Simulation summary

Crystal & Symmetry & Method & Result \\
\hline
Fe2CoRh8 & C2/m & r2SCAN & largest magnetic moment from the spin density integrated over an atomic sphere 3.29 Bohr magnetons \\
tetragonal Fe2AlO4 & I-4m2 & r2SCAN+U & largest magnetic moment from the spin density integrated over an atomic sphere 3.77 Bohr magnetons; relative energy of the lowest-lying non-altermagnetic spin structure (lowest altermagnet taken as zero) -11 meV per magnetic atom \\
tetragonal Sc6HfAl & P4/mmm & r2SCAN & largest magnetic moment from the spin density integrated over an atomic sphere 0.24 Bohr magnetons \\
monoclinic La2ScIn & P2_1/m & r2SCAN & largest magnetic moment from the spin density integrated over an atomic sphere 0.33 Bohr magnetons \\
monoclinic Sc4CoRh & C2/c & r2SCAN & largest magnetic moment from the spin density integrated over an atomic sphere 0.51 Bohr magnetons \\
monoclinic KFePuSe3 & P2_1/m & r2SCAN+rVV10 & largest magnetic moment from the spin density integrated over an atomic sphere 4.73 Bohr magnetons \\
Na3PaPu3Te8 & R-3m & r2SCAN+rVV10 & largest magnetic moment from the spin density integrated over an atomic sphere 4.98 Bohr magnetons \\
triclinic NpCl2F2 & P-1 & r2SCAN+rVV10 & largest magnetic moment from the spin density integrated over an atomic sphere 2.61 Bohr magnetons \\